HSE06 ΔSCF on r²SCAN+rVV10 geometries gives a Si atom (bonded to 3 C and N) of intact adsorbed SiMe3(NMe2) on Si(100)-(2×1), with one F on each dimer atom (coverage 0.85 per nm²) (remark: its lab check passed, but had no case like this) an E_B(Si 2p3/2) (adsorbate-free surface E_vac = 0, calibrated to one experimental line) of 107.33 eV and an E_B(Si 2p3/2) − E_B(substrate Si 2p3/2) of 1.61 eV. r²SCAN ΔSCF on r²SCAN+rVV10 geometries gives a surface Si atom (bonded to 4 O, and to N of the adsorbate; 1.4 Å below the adsorbate-free surface's top heavy atom) beside intact adsorbed SiH3(NiPr2) on dried amorphous SiO2, with strained, exposed Si and 1.4 free OH per nm² (coverage 0.69 per nm²) (remark: its lab check passed, but had no case like this; one small patch, and a learned potential made the glass; the surface is metastable, as it has a lower form; at best metastable, as a reacted form is lower) an E_B(Si 2p3/2) (adsorbate-free surface E_vac = 0, calibrated to one experimental line) of 109.05 eV, an E_B(Si 2p3/2) − E_B(substrate Si 2p3/2) of 0.24 eV, an initial-state part of BE(Si 2p3/2) − BE(substrate Si 2p3/2) of 0.72 eV and a ΔBE_final(Si 2p3/2) vs. substrate peak of -0.48 eV.